A free-standing 0.55 nm diameter [110] nanowire of Mo2N (I41/amd, no. 141) (12-atom Mo8N4 repeat unit) was studied in RPBE on rescaled r²SCAN geometries (remark: not checked against measurements; partly reconstructed from the ideal cut), where its formation energy per atom relative to the parent bulk crystal at 0 K equals 1.197 eV per atom and its excess energy normalized by the nominal surface area at 0 K equals 2.18 J/m2.
Within r2SCAN meta-GGA, a free-standing 3.05 nm thick (001) film of TiAl (P4/mmm) (indices of the four-atom cell, 15 atomic layers, both faces Al-terminated) (remark: not checked against measurements) is found to have a formation energy per atom relative to the bulk compound at 0 K (chemical potential of excess atoms taken from aluminum metal) of 0.089 eV per atom and a 0 K surface excess energy per nominal area with a metallic Al reservoir for off-stoichiometric atoms of 1.36 J/m2.
A free-standing 0.67 nm thick (100) film of NbP (I41md) (4 atomic layers) was studied in PBEsol on rescaled r²SCAN geometries (remark: not checked against measurements), where its formation energy per atom relative to the parent bulk crystal at 0 K equals 0.845 eV per atom and its excess energy normalized by the nominal surface area at 0 K equals 2.87 J/m2.
A free-standing 0.88 nm thick (110) film of Cu (Fm-3m, no. 225) (7 monolayers) was studied in PBEsol on rescaled r²SCAN geometries (remark: not checked against measurements), where its formation energy per atom relative to the parent bulk crystal at 0 K equals 0.300 eV per atom and its excess energy normalized by the nominal surface area at 0 K equals 1.88 J/m2.
A free-standing 1.12 nm thick (100) film of PtSi (Pnma, no. 62) (16-atomic-layer slab, Si-terminated on both sides, unrelaxed spacing of 0.96 Å to the subsurface Pt layer) was studied in r2SCAN meta-GGA (remark: not checked against measurements), where its formation energy per atom relative to the parent bulk crystal at 0 K equals 0.266 eV per atom and its excess energy normalized by the nominal surface area at 0 K equals 1.59 J/m2.
A free-standing 1.36 nm thick (110) film of Ir (Fm-3m) (10 atomic layers) was studied in r2SCAN meta-GGA (remark: not checked against measurements), where its formation energy per atom relative to the parent bulk crystal at 0 K equals 0.409 eV per atom and its excess energy normalized by the nominal surface area at 0 K equals 3.12 J/m2.
A free-standing 0.45 nm thick (111) film of Pt (Fm-3m, no. 225) (2 monolayers) was studied in r²SCAN on rescaled PBEsol geometries (remark: not checked against measurements), where its formation energy per atom relative to the parent bulk crystal at 0 K equals 0.731 eV per atom and its excess energy normalized by the nominal surface area at 0 K equals 1.74 J/m2.
Within PBEsol on rescaled r²SCAN geometries, a free-standing 1.82 nm thick (111) film of Mo (Im-3m, no. 229) (20 monolayers) (remark: not checked against measurements) is found to have a formation energy per atom relative to the parent bulk crystal at 0 K of 0.354 eV per atom and an excess energy normalized by the nominal surface area at 0 K of 3.35 J/m2.
Within r2SCAN meta-GGA, a free-standing 0.91 nm thick (110) film of WSi2 (I4/mmm, no. 139) (4 monolayers) (remark: not checked against measurements) is found to have a formation energy per atom relative to the parent bulk crystal at 0 K of 0.444 eV per atom and an excess energy normalized by the nominal surface area at 0 K of 2.41 J/m2.
A free-standing 0.42 nm diameter [100] nanowire of CoSi2 (Fm-3m, no. 225) (6-atom Co2Si4 repeat unit) was studied in PBEsol on rescaled r²SCAN geometries (remark: not checked against measurements), where its formation energy per atom relative to the parent bulk crystal at 0 K equals 1.780 eV per atom and its excess energy normalized by the nominal surface area at 0 K equals 2.42 J/m2.
A free-standing 0.92 nm diameter [100] nanowire of Al3Sc (Pm-3m) (16 atoms per repeat, as Al12Sc4) was studied in RPBE on rescaled r²SCAN geometries (remark: not checked against measurements), where its formation energy per atom relative to the parent bulk crystal at 0 K equals 0.697 eV per atom and its excess energy normalized by the nominal surface area at 0 K equals 1.47 J/m2.
Within GGA-PBEsol, a free-standing 1.4 nm thick (111) film of Co (Fm-3m, no. 225) (7 monolayers) (remark: not checked against measurements) is found to have a formation energy per atom relative to the parent bulk crystal at 0 K of 0.230 eV per atom and an excess energy normalized by the nominal surface area at 0 K of 2.48 J/m2.
Within r2SCAN meta-GGA, a free-standing 0.46 nm thick (111) film of Mo3Al (Pm-3n, no. 223) (7 atomic layers, symmetric Al termination) (remark: not checked against measurements) is found to have a formation energy per atom relative to the bulk compound at 0 K (chemical potential of excess atoms taken from aluminum metal) of 1.174 eV per atom and a 0 K surface excess energy per nominal area with a metallic Al reservoir for off-stoichiometric atoms of 2.88 J/m2.
A free-standing 1.86 nm thick (100) film of Au (Fm-3m, no. 225) (9 monolayers) was studied in PBEsol on rescaled r²SCAN geometries (remark: not checked against measurements), where its formation energy per atom relative to the parent bulk crystal at 0 K equals 0.136 eV per atom and its excess energy normalized by the nominal surface area at 0 K equals 1.18 J/m2.
Within r2SCAN meta-GGA, a free-standing 0.22 nm thick (0001) film of NbSi2 (P6222, no. 180) (1 monolayer) (remark: not checked against measurements; magnetic here, unlike the bulk, perhaps spuriously) is found to have a formation energy per atom relative to the parent bulk crystal at 0 K of 1.983 eV per atom and an excess energy normalized by the nominal surface area at 0 K of 2.38 J/m2.
A free-standing 0.87 nm diameter [0001] nanowire of TaN (P-6m2, no. 187) (16-atom Ta8N8 repeat unit) was studied in RPBE on rescaled r²SCAN geometries (remark: not checked against measurements), where its formation energy per atom relative to the parent bulk crystal at 0 K equals 0.738 eV per atom and its excess energy normalized by the nominal surface area at 0 K equals 2.35 J/m2.
Within RPBE on rescaled r²SCAN geometries, a free-standing 2.95 nm thick (110) film of RhAl (Pm-3m, no. 221) (14 monolayers) (remark: not checked against measurements) is found to have a formation energy per atom relative to the parent bulk crystal at 0 K of 0.092 eV per atom and an excess energy normalized by the nominal surface area at 0 K of 1.59 J/m2.
A free-standing 1.13 nm thick (110) film of CuAl2 (I4/mcm, no. 140) (11-atomic-layer slab, Al-terminated on both sides, unrelaxed spacing of 0.77 Å to the subsurface Cu layer) was studied in r2SCAN meta-GGA (remark: not checked against measurements), where its formation energy per atom relative to the bulk compound at 0 K (chemical potential of excess atoms taken from copper metal) equals 0.162 eV per atom and its 0 K surface excess energy per nominal area with a metallic Cu reservoir for off-stoichiometric atoms equals 1.02 J/m2.
Within r2SCAN meta-GGA, a free-standing 0.49 nm thick (110) film of ZrN (Fm-3m) (3 atomic layers) (remark: not checked against measurements; magnetic here, unlike the bulk, perhaps spuriously) is found to have a formation energy per atom relative to the parent bulk crystal at 0 K of 0.880 eV per atom and an excess energy normalized by the nominal surface area at 0 K of 2.85 J/m2.
A free-standing 1.01 nm diameter [100] nanowire of W (Im-3m) (16 atoms per repeat) was studied in PBEsol on rescaled r²SCAN geometries (remark: not checked against measurements), where its formation energy per atom relative to the parent bulk crystal at 0 K equals 1.495 eV per atom and its excess energy normalized by the nominal surface area at 0 K equals 3.84 J/m2.
Within r2SCAN meta-GGA, a free-standing 0.61 nm thick (111) film of TiN (Fm-3m, no. 225) (5 atomic layers, symmetric Ti termination) (remark: not checked against measurements; magnetic here, unlike the bulk, perhaps spuriously) is found to have a formation energy per atom relative to the bulk compound at 0 K (chemical potential of excess atoms taken from titanium metal) of 0.371 eV per atom and a 0 K surface excess energy per nominal area with a metallic Ti reservoir for off-stoichiometric atoms of 1.91 J/m2.
A free-standing 0.62 nm thick (010) film of TiSi2 (Fddd, no. 70) (a < b < c, 9 atomic layers thick, both surfaces Si-terminated, cut 0.72 Å above the next Ti plane) was studied in RPBE on rescaled r²SCAN geometries (remark: not checked against measurements), where its formation energy per atom relative to the parent bulk crystal at 0 K equals 0.474 eV per atom and its excess energy normalized by the nominal surface area at 0 K equals 1.64 J/m2.
Within PBEsol on rescaled r²SCAN geometries, a free-standing 0.5 nm thick (100) film of Nb (Im-3m) (3 atomic layers) (remark: not checked against measurements) is found to have a formation energy per atom relative to the parent bulk crystal at 0 K of 1.109 eV per atom and an excess energy normalized by the nominal surface area at 0 K of 2.47 J/m2.
A free-standing 1.09 nm thick (010) film of TiSi (Pnma) (6 atomic layers) was studied in PBEsol on rescaled r²SCAN geometries (remark: not checked against measurements), where its formation energy per atom relative to the parent bulk crystal at 0 K equals 0.366 eV per atom and its excess energy normalized by the nominal surface area at 0 K equals 2.19 J/m2.
Within PBEsol on rescaled r²SCAN geometries, a free-standing 1.06 nm diameter [0001] nanowire of WC (P-6m2, no. 187) (24-atom W12C12 repeat unit) (remark: not checked against measurements) is found to have a formation energy per atom relative to the parent bulk crystal at 0 K of 0.918 eV per atom and an excess energy normalized by the nominal surface area at 0 K of 3.76 J/m2.
A free-standing 0.64 nm thick (001) film of Al3Ti (I4/mmm) (D022 structure, 3 atomic layers, both faces Al-terminated) was studied in RPBE on rescaled r²SCAN geometries (remark: not checked against measurements), where its formation energy per atom relative to the bulk compound at 0 K (chemical potential of excess atoms taken from aluminum metal) equals 0.352 eV per atom and its 0 K surface excess energy per nominal area with a metallic Al reservoir for off-stoichiometric atoms equals 1.13 J/m2.
A free-standing 0.57 nm diameter [100] nanowire of RuSi (Pm-3m, no. 221) (6-atom Ru3Si3 repeat unit) was studied in RPBE on rescaled r²SCAN geometries (remark: not checked against measurements), where its formation energy per atom relative to the parent bulk crystal at 0 K equals 1.153 eV per atom and its excess energy normalized by the nominal surface area at 0 K equals 2.08 J/m2.
Within RPBE on rescaled r²SCAN geometries, a free-standing 0.45 nm diameter [111] nanowire of RhSi (P213) (10 atoms per repeat, as Rh5Si5) (remark: not checked against measurements; partly reconstructed from the ideal cut) is found to have a formation energy per atom relative to the parent bulk crystal at 0 K of 1.145 eV per atom and an excess energy normalized by the nominal surface area at 0 K of 1.57 J/m2.
Within r2SCAN meta-GGA, a free-standing 1.71 nm thick (110) film of NiSi2 (Fm-3m, no. 225) (9 monolayers) (remark: not checked against measurements) is found to have a formation energy per atom relative to the parent bulk crystal at 0 K of 0.117 eV per atom and an excess energy normalized by the nominal surface area at 0 K of 1.23 J/m2.
A free-standing 4.05 nm thick (110) film of NiAl (Pm-3m, no. 221) (20 monolayers) was studied in RPBE on rescaled r²SCAN geometries (remark: not checked against measurements), where its formation energy per atom relative to the parent bulk crystal at 0 K equals 0.054 eV per atom and its excess energy normalized by the nominal surface area at 0 K equals 1.44 J/m2.
A free-standing 0.84 nm thick (10-10) film of MoP (P-6m2, no. 187) (6 atomic layers thick, inequivalent surfaces, P termination on top) was studied in RPBE on rescaled r²SCAN geometries (remark: not checked against measurements), where its formation energy per atom relative to the parent bulk crystal at 0 K equals 0.425 eV per atom and its excess energy normalized by the nominal surface area at 0 K equals 1.96 J/m2.
Within r2SCAN meta-GGA, a free-standing 1.08 nm diameter [100] nanowire of CoSi (P213, no. 198) (38-atom Co19Si19 repeat unit) (remark: not checked against measurements; magnetic here, unlike the bulk, perhaps spuriously) is found to have a formation energy per atom relative to the parent bulk crystal at 0 K of 0.561 eV per atom and an excess energy normalized by the nominal surface area at 0 K of 2.30 J/m2.